Calculated properties

[rev-vdW-DF2] hexagonal tungsten(IV) selenide in #194, 2H, tensile loading ∥ [0001], uniaxial stress state (remark: not checked against measurements): engineering tensile strain at the peak stress = 11.9 %
[r²SCAN] cubic elemental rhodium in #225, tensile loading in the [211] direction, uniaxial stress state (remark: not checked against measurements; run without spin, though a magnetic state lies lower at the highest stress; in r2SCAN an instability sets in before the peak): engineering tensile strain at the peak stress = 15 %
[GGA-PBEsol] cubic equiatomic cobalt-iron in #221, tensile loading in the [100] direction, uniaxial stress state (remark: not checked against measurements; the functionals may not fail in the same way): engineering tensile strain at the peak stress = 11.2 %
[r²SCAN] tetragonal elemental tin in #141, tI4 β-Sn-type structure, tension along [001] under uniaxial stress (remark: not checked against measurements; in r2SCAN an instability sets in before the peak): engineering tensile strain at the peak stress = 15 %